DFT results

clean W(110) surface, reaction SiH2I2 → SiH2I* + I* at a full inhibitor layer of aniline (bound by aniline → C6H6N* + ½ H2; 2.0 per nm²), less one molecule per cell,, 1.48 nm² supercell, gas pressure 10 Pa
functional: transition-state theory on r2SCAN+rVV10
remark: not checked against measurements; an upper limit; with estimated vibrations
log10 of the reaction probability per impingement at T = 400 °C: 0.0

the gas-phase protolysis Si(CH3)3(N(CH3)2) + HCl → SiCl(CH3)3 + HN(CH3)2
functional: transition-state theory with Eckart tunneling on ωB97M-V//ωB97X-D3(BJ)
remark: this method missed its lab check on rates; overstated, as the saddle lies below the reactants
decadic logarithm of the fraction of reactive collisions in the infinite-pressure limit at 100 °C: -7.0
decadic logarithm of the fraction of reactive collisions in the infinite-pressure limit at 200 °C: -6.6
decadic logarithm of the fraction of reactive collisions in the infinite-pressure limit at 300 °C: -6.3
decadic logarithm of the fraction of reactive collisions in the infinite-pressure limit at 400 °C: -6.1

β-Si3N4(0001) surface terminated with 6.0 OH nm⁻² and 6.0 NH nm⁻², reaction O-H* + MoOF4 → O-MoOF3* + HF, 1.50 nm² supercell, gas pressure 10 Pa
functional: transition-state theory on r2SCAN+rVV10
remark: this method missed its lab check on sticking probabilities; from a constrained structure, not a true saddle; the slab has a lower form; with estimated vibrations
log10 of the reaction probability per impingement at T = 250 °C: -4.8

clean Ru(0001) surface, reaction RuO4 → RuO3* + O* at a full inhibitor layer of bis(dimethylamino)dimethylsilane (bound by SiMe2(NMe2)2 → SiC6H17N2* + ½ H2; 1.9 per nm²), 1.57 nm² supercell, gas pressure 10 Pa
functional: transition-state theory on rev-vdW-DF2//r2SCAN+rVV10
remark: not checked against measurements; from a constrained structure, not a true saddle; the inhibitors move aside, over an unknown barrier; with estimated vibrations
log10 of the reaction probability per impingement at T = 250 °C: 0.0